First-principles data

CdSe/In0.875Ga0.125As on In0.875Ga0.125As(110) by HSE06 + spin-orbit coupling → valence band step from In0.875Ga0.125As to CdSe -0.771 eV, theoretical band gap E_g of CdSe 1.369 eV, theoretical band gap E_g of In0.875Ga0.125As 0.340 eV
Ba0.5Ca0.5Hf0.25Ti0.75O3/CaSnO3, pseudomorphic on LSAT(001) by a dielectric-dependent hybrid + spin-orbit coupling → valence band step from CaSnO3 to Ba0.5Ca0.5Hf0.25Ti0.75O3 0.839 eV, theoretical band gap E_g of Ba0.5Ca0.5Hf0.25Ti0.75O3 3.599 eV, theoretical band gap E_g of CaSnO3 5.334 eV
Ga0.25Al0.75N/In0.0625Al0.375Ga0.5625N, pseudomorphic on AlN(0001) by HSE06 + spin-orbit coupling (remark: this method failed a lab check: barrier for holes) → valence band step from In0.0625Al0.375Ga0.5625N to Ga0.25Al0.75N -0.561 eV
KTaO3/Pb0.5Sr0.5ZrO3, pseudomorphic on Ba0.5Ca0.5Zr0.5Sn0.5O3(001) by a dielectric-dependent hybrid + spin-orbit coupling → valence band step from Pb0.5Sr0.5ZrO3 to KTaO3 -0.869 eV, theoretical band gap E_g of KTaO3 3.598 eV, theoretical band gap E_g of Pb0.5Sr0.5ZrO3 4.219 eV
Ga0.8125Al0.1875N/In0.125Al0.75Ga0.125N, pseudomorphic on GaN(0001) by HSE06 + spin-orbit coupling (remark: this method failed a lab check: barrier for holes) → valence band step from In0.125Al0.75Ga0.125N to Ga0.8125Al0.1875N 0.218 eV
β-Ga1.75Al0.25O3/β-Ga0.75Al1.25O3, pseudomorphic on β-Ga1.75Al0.25O3(010) by a dielectric-dependent hybrid + spin-orbit coupling (remark: this method failed a lab check: barrier for holes) → valence band step from β-Ga0.75Al1.25O3 to β-Ga1.75Al0.25O3 0.103 eV
BiScO3/SrGe0.5Hf0.5O3, pseudomorphic on BiScO3(001) by a dielectric-dependent hybrid + spin-orbit coupling → valence band step from SrGe0.5Hf0.5O3 to BiScO3 1.030 eV, theoretical band gap E_g of BiScO3 3.488 eV, theoretical band gap E_g of SrGe0.5Hf0.5O3 6.769 eV
PbSn0.25Hf0.75O3/PbHfO3, pseudomorphic on PbSn0.25Hf0.75O3(001) by a dielectric-dependent hybrid + spin-orbit coupling → valence band step from PbHfO3 to PbSn0.25Hf0.75O3 -0.095 eV, theoretical band gap E_g of PbSn0.25Hf0.75O3 3.569 eV, theoretical band gap E_g of PbHfO3 3.563 eV
Mg0.125Cd0.25Zn0.625O/ZnO, pseudomorphic on ZnO(0001) by HSE06 + spin-orbit coupling (remark: this method failed a lab check: barrier for holes) → valence band step from ZnO to Mg0.125Cd0.25Zn0.625O 0.029 eV
LaScO3/PbSn0.25Hf0.75O3, pseudomorphic on PbSn0.25Hf0.75O3(001) by a dielectric-dependent hybrid + spin-orbit coupling → valence band step from PbSn0.25Hf0.75O3 to LaScO3 -0.687 eV, theoretical band gap E_g of LaScO3 6.106 eV, theoretical band gap E_g of PbSn0.25Hf0.75O3 3.569 eV
GaAs/Mg0.125Zn0.875Se, pseudomorphic on GaAs(110) by HSE06 + spin-orbit coupling → valence band step from Mg0.125Zn0.875Se to GaAs 1.046 eV, theoretical band gap E_g of GaAs 1.304 eV, theoretical band gap E_g of Mg0.125Zn0.875Se 2.425 eV
CaZrO3/BaTiO3, pseudomorphic on KTaO3(001) by a dielectric-dependent hybrid + spin-orbit coupling → valence band step from BaTiO3 to CaZrO3 -0.817 eV, theoretical band gap E_g of CaZrO3 6.178 eV, theoretical band gap E_g of BaTiO3 3.197 eV
BiY0.25Sc0.75O3/Bi0.5La0.5ScO3, pseudomorphic on CaZr0.75Ti0.25O3(001) by a dielectric-dependent hybrid + spin-orbit coupling → valence band step from Bi0.5La0.5ScO3 to BiY0.25Sc0.75O3 0.119 eV, theoretical band gap E_g of BiY0.25Sc0.75O3 3.616 eV, theoretical band gap E_g of Bi0.5La0.5ScO3 3.789 eV
β-In0.25Ga1.75O3/β-AlIn0.5Ga0.5O3 on β-Ga2O3(010) by a dielectric-dependent hybrid + spin-orbit coupling (remark: this method failed a lab check: barrier for holes) → valence band step from β-AlIn0.5Ga0.5O3 to β-In0.25Ga1.75O3 0.031 eV
GaSb/Zn0.8125Cd0.1875Te on InAs(110) by HSE06 + spin-orbit coupling → valence band step from Zn0.8125Cd0.1875Te to GaSb 0.725 eV, theoretical band gap E_g of GaSb 0.619 eV, theoretical band gap E_g of Zn0.8125Cd0.1875Te 1.803 eV
Al0.8125Ga0.1875N/Al0.5Ga0.5N on AlN(0001) by HSE06 + spin-orbit coupling (remark: this method failed a lab check: barrier for holes) → valence band step from Al0.5Ga0.5N to Al0.8125Ga0.1875N -0.363 eV
Bi0.5La0.5ScO3/AgSb0.25Nb0.75O3, pseudomorphic on AgSb0.25Nb0.75O3(001) by a dielectric-dependent hybrid + spin-orbit coupling → valence band step from AgSb0.25Nb0.75O3 to Bi0.5La0.5ScO3 0.453 eV, theoretical band gap E_g of Bi0.5La0.5ScO3 3.757 eV, theoretical band gap E_g of AgSb0.25Nb0.75O3 2.569 eV
Pb0.5Sr0.5TiO3/Bi0.5La0.5ScO3, pseudomorphic on Pb0.5Sr0.5TiO3(001) by a dielectric-dependent hybrid + spin-orbit coupling → valence band step from Bi0.5La0.5ScO3 to Pb0.5Sr0.5TiO3 0.126 eV, theoretical band gap E_g of Pb0.5Sr0.5TiO3 2.560 eV, theoretical band gap E_g of Bi0.5La0.5ScO3 3.755 eV
CaSn0.25Hf0.75O3/Sr0.5Ca0.5Zr0.75Ti0.25O3, pseudomorphic on NdScO3(001) by a dielectric-dependent hybrid + spin-orbit coupling → valence band step from Sr0.5Ca0.5Zr0.75Ti0.25O3 to CaSn0.25Hf0.75O3 -0.179 eV, theoretical band gap E_g of CaSn0.25Hf0.75O3 6.530 eV, theoretical band gap E_g of Sr0.5Ca0.5Zr0.75Ti0.25O3 4.868 eV
YScO3/Pb0.5Sr0.5SnO3, pseudomorphic on NdScO3(001) by a dielectric-dependent hybrid + spin-orbit coupling → valence band step from Pb0.5Sr0.5SnO3 to YScO3 -0.439 eV, theoretical band gap E_g of YScO3 6.420 eV, theoretical band gap E_g of Pb0.5Sr0.5SnO3 3.345 eV
NaNbO3/AgTaO3 on AgTaO3(001) by a dielectric-dependent hybrid + spin-orbit coupling → valence band step from AgTaO3 to NaNbO3 -0.604 eV, theoretical band gap E_g of NaNbO3 3.394 eV, theoretical band gap E_g of AgTaO3 3.324 eV
MgTe0.1875Se0.8125/AlSb0.3125As0.6875, pseudomorphic on InP(110) by HSE06 + spin-orbit coupling → valence band step from AlSb0.3125As0.6875 to MgTe0.1875Se0.8125 -1.370 eV, theoretical band gap E_g of MgTe0.1875Se0.8125 2.955 eV, theoretical band gap E_g of AlSb0.3125As0.6875 1.586 eV
La0.5Bi0.5InO3/SrZrO3 on SrZrO3(001) by a dielectric-dependent hybrid + spin-orbit coupling → valence band step from SrZrO3 to La0.5Bi0.5InO3 0.994 eV, theoretical band gap E_g of La0.5Bi0.5InO3 3.989 eV, theoretical band gap E_g of SrZrO3 5.925 eV
AlSb0.625As0.375/CdS0.5Se0.4375Te0.0625, pseudomorphic on InP(110) by HSE06 + spin-orbit coupling → valence band step from CdS0.5Se0.4375Te0.0625 to AlSb0.625As0.375 1.202 eV, theoretical band gap E_g of AlSb0.625As0.375 1.280 eV, theoretical band gap E_g of CdS0.5Se0.4375Te0.0625 1.555 eV
K0.5Ag0.5Ta0.5Sb0.5O3/YInO3 on YInO3(001) by a dielectric-dependent hybrid + spin-orbit coupling → valence band step from YInO3 to K0.5Ag0.5Ta0.5Sb0.5O3 -0.152 eV, theoretical band gap E_g of K0.5Ag0.5Ta0.5Sb0.5O3 4.516 eV, theoretical band gap E_g of YInO3 4.797 eV
PbTi0.25Hf0.75O3/SrSnO3, pseudomorphic on KTaO3(001) by a dielectric-dependent hybrid + spin-orbit coupling → valence band step from SrSnO3 to PbTi0.25Hf0.75O3 1.604 eV, theoretical band gap E_g of PbTi0.25Hf0.75O3 2.984 eV, theoretical band gap E_g of SrSnO3 4.530 eV
Mg0.5625Cd0.4375Se/Al0.5625In0.4375As, pseudomorphic on InP(110) by HSE06 + spin-orbit coupling → valence band step from Al0.5625In0.4375As to Mg0.5625Cd0.4375Se -1.097 eV, theoretical band gap E_g of Mg0.5625Cd0.4375Se 2.458 eV, theoretical band gap E_g of Al0.5625In0.4375As 1.497 eV
Zn0.6875Mg0.3125O/Mg0.375Cd0.0625Zn0.5625O, pseudomorphic on ZnO(0001) by HSE06 + spin-orbit coupling (remark: this method failed a lab check: barrier for holes) → valence band step from Mg0.375Cd0.0625Zn0.5625O to Zn0.6875Mg0.3125O 0.061 eV
PbTi0.75Zr0.25O3/Ba0.5Ca0.5Hf0.75Ti0.25O3, pseudomorphic on PbTi0.75Zr0.25O3(001) by a dielectric-dependent hybrid + spin-orbit coupling → valence band step from Ba0.5Ca0.5Hf0.75Ti0.25O3 to PbTi0.75Zr0.25O3 1.349 eV, theoretical band gap E_g of PbTi0.75Zr0.25O3 2.483 eV, theoretical band gap E_g of Ba0.5Ca0.5Hf0.75Ti0.25O3 4.691 eV
In0.5Ga0.5P0.875Sb0.125/Zn0.125Cd0.875S0.25Se0.75, pseudomorphic on Zn0.25Mg0.75Se(110) by HSE06 + spin-orbit coupling → valence band step from Zn0.125Cd0.875S0.25Se0.75 to In0.5Ga0.5P0.875Sb0.125 0.751 eV, theoretical band gap E_g of In0.5Ga0.5P0.875Sb0.125 1.010 eV, theoretical band gap E_g of Zn0.125Cd0.875S0.25Se0.75 1.557 eV
NaTaO3/Sr0.5Ba0.5TiO3, pseudomorphic on KTaO3(001) by a dielectric-dependent hybrid + spin-orbit coupling → valence band step from Sr0.5Ba0.5TiO3 to NaTaO3 -0.388 eV, theoretical band gap E_g of NaTaO3 4.064 eV, theoretical band gap E_g of Sr0.5Ba0.5TiO3 3.223 eV
β-In0.5Al1.5O3/β-Ga1.75Al0.25O3, pseudomorphic on β-Ga1.75Al0.25O3(010) by a dielectric-dependent hybrid + spin-orbit coupling (remark: this method failed a lab check: barrier for holes) → valence band step from β-Ga1.75Al0.25O3 to β-In0.5Al1.5O3 -0.255 eV